[DFT-r2SCAN] TiNbMnRu(110) (No. 216), 4.3 Å thick (remark: doubtful): work function φ = 4.32 eV